DFT results

hexagonal SiC (4H, P6₃mc) with 3.0×10²¹ S atoms/cm³ occupying 6.25% of the C positions, periodic array of neutral dopants, site beside 4 Si (hexagonal), at the undoped r2SCAN lattice, site symmetry 3m, no spin-orbit coupling
functional: LAK on r²SCAN geometries
remark: not checked against measurements; the structure may be peculiar to so small a cell; another form is close in energy, and other methods may prefer it; the conduction band edge is ill-defined
doping-induced shift of the fourth-lowest split conduction-band-edge level: 0.345 eV
spectral weight fraction of the fourth-lowest component of the split conduction band edge: 25 %